Simulation summary

According to CCSD(T)//ωB97X-D3(BJ), Cl atom loss from gaseous MoCl(CO)₂ to form Mo(CO)₂ (remark: not checked against measurements; a ground state's spin is unsure) has a bond dissociation energy at 0 K of 4.30 eV.

According to HSE06, Fe_Si in sinoite (Si₂N₂O) (charge -1, spin 5/2, about C1 symmetry, nucleus: Si with 1 O at 1.63 Å and 3 N at 1.67 to 1.74 Å, 2.98 Å from the atom with the most spin, mean of 2 alike) (remark: the isotropic part lacks core polarization) has an isotropic ²⁹Si hyperfine coupling a of -3.00 MHz and an axial ²⁹Si hyperfine coupling b (A∥ = a + 2b) of -0.57 MHz.